According to LAK on r2SCAN geometries, an O atom (bonded to 2 In and 1 Ga; 3.16 Å from the defect) at an O vacancy (charge +2; the missing O was bonded to 2 In and 1 Zn; nearest metals In at 2.5 Å, Zn at 2.6 Å, In at 2.7 Å, Ga at 3.3 Å and Ga at 3.6 Å) in reduced-density amorphous InGaZnO4 (ρ = 4.75 g cm⁻³) (remark: such values missed their lab check; a learned potential made the glass; the structure isn't a minimum in HSE06; includes a lasting rearrangement of the glass) has a nuclear quadrupole coupling constant C_Q of ¹⁷O of 4.82 MHz.